Calculated properties

r²SCAN ΔSCF on r²SCAN+rVV10 geometries run on amorphous SiO2 surface at a coverage of 4.1 F atoms per nm², C atom (bonded to 3 H and N; one of 2 alike) of intact adsorbed 1,3-dimethylimidazol-2-ylidene, surface concentration Γ = 0.69 nm⁻² (remark: not checked against measurements; one small patch, and a learned potential made the glass; the surface is metastable, as it has a lower form) finished: core-level C 1s binding-energy shift (relative to C bonded to 3 H and N in gaseous IMe) = 0.56 eV, initial-state part of the C 1s shift (relative to C bonded to 3 H and N in gaseous IMe) = 1.43 eV, final-state (screening) part of the C 1s shift (relative to C bonded to 3 H and N in gaseous IMe) = -0.87 eV
r²SCAN ΔSCF on r²SCAN+rVV10 geometries run on pristine tungsten (110) substrate, C atom (bonded to H and 2 C, and to W of the surface; C-C 1.47 to 1.49 Å, C-surface W 2.11 Å) of intact adsorbed Mo(C6H6)2, surface concentration Γ = 0.88 nm⁻² (remark: not checked against measurements; partly dissociated, with a bond stretched by over 18%) finished: core-level C 1s binding-energy shift (relative to C bonded to H, 2 C and Mo in gaseous Mo(C6H6)2, after adding the adsorbate-free surface's work function) = -1.08 eV, initial-state part of the C 1s shift (relative to C bonded to H, 2 C and Mo in gaseous Mo(C6H6)2, after adding the adsorbate-free surface's work function) = 1.36 eV, final-state (screening) part of the C 1s shift (relative to C bonded to H, 2 C and Mo in gaseous Mo(C6H6)2, after adding the adsorbate-free surface's work function) = -2.44 eV
HSE06 ΔSCF on r²SCAN+rVV10 geometries run on unfunctionalized (0001) face of hexagonal La2O3, C atom (in C2H6N; bonded to 3 H and N, and to La of the surface; C-N 1.45 Å, C-surface La 3.11 Å) of the adsorbed product of the step Hf(NMe2)4 → Hf(NMe2)3* + NMe2*, surface concentration Γ = 0.83 nm⁻² (remark: not checked against measurements; the product may have lower forms; a little less sure, as it converged slowly) finished: core-level C 1s binding-energy shift relative to C bonded to 3 H and N in gaseous Hf(NMe2)4, a mean over 8 such atoms = -0.56 eV
r²SCAN ΔSCF on r²SCAN+rVV10 geometries run on pristine ruthenium (0001) substrate, C atom (bonded to O and Co, and to 3 Ru of the surface; one of 4 alike) of intact adsorbed dicobalt hexacarbonyl tert-butylacetylene, surface concentration Γ = 0.63 nm⁻² (remark: not checked against measurements; partly dissociated, with a bond stretched by over 18%) finished: core-level C 1s binding-energy shift (relative to C bonded to O and Co in gaseous CCTBA, a mean over 6 such atoms, after adding the adsorbate-free surface's work function) = -2.94 eV, initial-state part of the C 1s shift (relative to C bonded to O and Co in gaseous CCTBA, a mean over 6 such atoms, after adding the adsorbate-free surface's work function) = 0.15 eV, final-state (screening) part of the C 1s shift (relative to C bonded to O and Co in gaseous CCTBA, a mean over 6 such atoms, after adding the adsorbate-free surface's work function) = -3.09 eV
r²SCAN ΔSCF on r²SCAN+rVV10 geometries run on clean (111) surface of Cu2O, C atom (bonded to 3 H and N; one of 2 alike) of intact adsorbed SiMe3(NMe2), surface concentration Γ = 0.81 nm⁻² (remark: not checked against measurements; another termination may be more stable; the surface is metastable, as it has a lower form) finished: shift in carbon 1s binding energy from its value for C bonded to 3 H and one N in N,N-dimethyltrimethylsilylamine vapour = -0.20 eV, C 1s core-level shift in the initial-state approximation, referenced to C bonded to 3 H and N in gaseous Me3SiNMe2 = 1.49 eV, ΔBE_FS(C 1s) (final-state term, vs C bonded to 3 H and N in gas-phase Me3SiNMe2) = -1.69 eV
PBEsol ΔSCF on r²SCAN+rVV10 geometries run on clean (110) surface of GaAs, C atom (bonded to 3 H and N; one of 8 alike) of intact adsorbed Zr(NMe2)4, surface concentration Γ = 0.74 nm⁻² (remark: not checked against measurements) finished: C 1s core-level binding-energy shift relative to C bonded to 3 H and N in gaseous Zr(NMe2)4, averaged over 8 such atoms = 0.15 eV
r²SCAN ΔSCF on r²SCAN+rVV10 geometries run on aminated (001) surface of monoclinic HfO2 with 3.8 bridging NH2 and 3.8 bridging OH groups per nm², C atom (in C5HF6O2; bonded to O and 2 C; one of 2 alike) of reacted hexafluoroacetylacetone (enol) (split into C5HF6O2 (on Hf) and H (on O)), surface concentration Γ = 0.95 nm⁻² (remark: not checked against measurements; the surface is metastable, as it has a lower form; other products may be lower; less sure, as electrons probably drifted into a level that the hole pulls down) finished: core-level C 1s binding-energy shift (relative to C bonded to O and 2 C in gaseous Hhfac, a mean over 2 such atoms) = -2.45 eV, final-state (screening) part of the C 1s shift (relative to C bonded to O and 2 C in gaseous Hhfac, a mean over 2 such atoms) = -1.27 eV
PBEsol ΔSCF on r²SCAN+rVV10 geometries run on Ir(111) surface with a 1/4 ML (2×2) oxygen overlayer in fcc hollow sites, C atom (bonded to 3 H and C; one of 3 alike) of intact adsorbed dicobalt hexacarbonyl tert-butylacetylene, surface concentration Γ = 0.98 nm⁻² (remark: not checked against measurements; at best metastable, as a reacted form is lower) finished: core-level C 1s binding-energy shift (relative to C bonded to 3 H and C in gaseous CCTBA, after adding the adsorbate-free surface's work function) = -1.08 eV
r²SCAN ΔSCF on r²SCAN+rVV10 geometries run on chlorine-passivated Si(100)-2×1 surface with a single Cl on every dimer atom, C atom (in C13H17HfO; bonded to H, 2 C and Hf; one of 8 alike) of reacted Hf(MeCp)2Me(OMe) (split into C13H17ClHfO (with Cl from the slab, with no bond to the surface) and CH3 (on Si)), surface concentration Γ = 0.42 nm⁻² (remark: not checked against measurements; other products may be lower) finished: core-level C 1s binding-energy shift (relative to C bonded to H, 2 C and Hf in gaseous Hf(MeCp)2Me(OMe), a mean over 8 such atoms) = -0.45 eV, initial-state part of the C 1s shift (relative to C bonded to H, 2 C and Hf in gaseous Hf(MeCp)2Me(OMe), a mean over 8 such atoms) = 0.51 eV, final-state (screening) part of the C 1s shift (relative to C bonded to H, 2 C and Hf in gaseous Hf(MeCp)2Me(OMe), a mean over 8 such atoms) = -0.96 eV
PBEsol ΔSCF on r²SCAN geometries run on C (Fd-3m), Sc on C's site, charge -1, atom: C with 3 C at 1.48 Å and 1 Sc at 1.91 Å, 1.9 Å from the defect (remark: such values missed their lab check; one k-point can split like atoms by about 0.3 eV) finished: C 1s binding energy shift with respect to the pristine bulk = -3.47 eV
HSE06 ΔSCF on r²SCAN+rVV10 geometries run on α-Al2O3 (0001) (hydroxylated, bridging OH: 15.3 nm⁻²), C atom (bonded to 3 H and N; one of 6 alike) of intact adsorbed Ta(NtBu)(NMe2)3, surface concentration Γ = 0.73 nm⁻² (remark: not checked against measurements) finished: core-level C 1s binding-energy shift (relative to C bonded to 3 H and N in gaseous Ta(NtBu)(NMe2)3, a mean over 6 such atoms) = -1.22 eV
PBEsol ΔSCF on r²SCAN+rVV10 geometries run on hydroxylated monoclinic ZrO2(-111) surface (4.5 bridging OH/nm²), C atom (in C5H5Zr; bonded to H, 2 C and Zr; one of 5 alike) of the adsorbed product of the step O-H* + (O)2Zr(C5H5)(NMe2)* → (O)3Zr(C5H5)* + HNMe2 (earlier: ZrCp(NMe2)3 binds at O-H and loses NMe2 as HNMe2, then the grafted group loses NMe2 as HNMe2 to another O-H), surface concentration Γ = 0.75 nm⁻² (remark: not checked against measurements; the product may have lower forms) finished: core-level shift of C 1s relative to C bonded to H, 2 C and Zr in gaseous ZrCp(NMe2)3 = -0.31 eV
HSE06 ΔSCF run on SiO2 on the (0001) and (000-1) surfaces of 4H-SiC, C atom (bonded to 3 Si at 1.78 Å; 2.0 Å from the defect's centre; 3.2 Å into the 4H-SiC from the interface at the C face (000-1) of 4H-SiC) at a Si vacancy (charge -3; spin moment 1 μB; 3.8 Å into the 4H-SiC from the interface at the C face (000-1) of 4H-SiC) in a stack (remark: atoms' shifts narrowly missed their lab check; one small model of the interface; the mean of any spin-split line) finished: ΔBE (C 1s, same atom, with defect minus without) = -3.22 eV
RPBE ΔSCF on r²SCAN+rVV10 geometries run on bare Mo(110), C atom (bonded to H, 2 C and Hf; one of 7 alike) of intact adsorbed Hf(MeCp)2Me(OMe), coverage 0.65 per nm² (remark: not checked against measurements; partly dissociated, with a bond stretched by over 18%; at best metastable, as a reacted form is lower) finished: core-level C 1s binding-energy shift (relative to C bonded to H, 2 C and Hf in gaseous Hf(MeCp)2Me(OMe), a weighted mean over 8 such atoms, after adding the adsorbate-free surface's work function) = -0.57 eV
PBEsol ΔSCF on r²SCAN+rVV10 geometries run on pristine copper (111) substrate, C atom (bonded to 2 H, O and C; one of 3 alike) of intact adsorbed (3-aminopropyl)triethoxysilane, surface concentration Γ = 0.67 nm⁻² (remark: not checked against measurements) finished: core-level C 1s binding-energy shift (relative to C bonded to 2 H, O and C in gaseous APTES, after adding the adsorbate-free surface's work function) = -0.87 eV
r²SCAN ΔSCF on r²SCAN+rVV10 geometries run on Ge(100)-p(2×2) (clean, buckled dimers), C atom (bonded to H and 2 C; one of 4 alike) of intact adsorbed benzotriazole, surface concentration Γ = 0.78 nm⁻² (remark: not checked against measurements; less sure, as electrons probably drifted into a level that the hole pulls down) finished: core-level C 1s binding-energy shift (relative to C bonded to H and 2 C in gaseous benzotriazole, a mean over 4 such atoms) = -0.16 eV, final-state (screening) part of the C 1s shift (relative to C bonded to H and 2 C in gaseous benzotriazole, a mean over 4 such atoms) = -1.56 eV